DFT results

In2 S1 Se1 Te1 (space group R3m), keeping the Sb2SSeTe lattice by DFT (LDA) → calculated band gap 0.00 eV
ordered Si0.5Ge0.5 (space group R-3m) by HSE06@PBE → calculated band gap 0.95 eV [expt.: Si0.5Ge0.5 (alloy, amorphous): optical gap 1.45 eV (film, hydrogenated a-Si,Ge:H, about 50 at.% Ge, glow discharge, Tauc plot)]
Lu1 O7 Sc1 Si2 (space group C2), shear strain of +1.8% between the [010] and [001] directions by HSEsol → calculated band gap 6.62 eV
Ga1 In1 La1 (space group P-6m2) by DFT (PBEsol) → calculated band gap 0.00 eV